At the CHGNet 0.3.0+D3(BJ) (machine-learned potential) level, the (11$\bar{2}$0) Zn$_{2}$SSe surface (R3m) (film thickness 4.0 Å) shows a surface energy per unit area of 0.5 J/m².

At the r2SCAN level, the (100) surface plane of TiVO$_{4}$ (titanium vanadium oxide) (P$\bar{4}$2$_{1}$m) (film thickness 6.8 Å) shows a maximum atom-resolved spin moment of 1.558 Bohr magnetons.